Simulation summary

[r2SCAN] monoclinic AgAc2P2O (C2/m, #12): formation energy = -1.85 eV/atom
[r2SCAN+U] orthorhombic U2TlO6 (Imma, #74): formation energy = -2.90 eV/atom
[r2SCAN+rVV10] Sr4PdAu (C2/c): formation energy = -0.43 eV/atom
[r2SCAN] orthorhombic MnVB2 (Pnma, #62): formation energy = -0.46 eV/atom
[r2SCAN+rVV10] BaLaInSe4 (P21/m): formation energy = -1.75 eV/atom
[r2SCAN] monoclinic MoTi2 (C2/m, #12): formation energy = -0.09 eV/atom
[r2SCAN] CeOs4As12 (Im-3): formation energy = -0.43 eV/atom
[r2SCAN+rVV10] triclinic C4H6AgN3O3S (P-1, #2): formation energy = -0.13 eV/atom
[r2SCAN+U] K3CdMn2F9 (P-3m1): formation energy = -2.92 eV/atom
[r2SCAN+U] SrCrSn(PO4)3 (R-3): formation energy = -2.61 eV/atom
[r2SCAN] tetragonal Rh2FeMg (P4/mmm, #123): formation energy = -0.38 eV/atom
[r2SCAN+rVV10] orthorhombic ScLiCs2Sb2 (Ibam, #72): formation energy = -0.87 eV/atom
[r2SCAN] CrFePt2 (I-4m2): formation energy = -0.33 eV/atom
[r2SCAN] Ti6MoCu (I4/mmm): formation energy = -0.03 eV/atom
[r2SCAN+rVV10] monoclinic Ga4MnMgSe8 (C2, #5): formation energy = -0.85 eV/atom
[r2SCAN+rVV10] triclinic AlGaZnTe3Se (P1, #1): formation energy = -0.58 eV/atom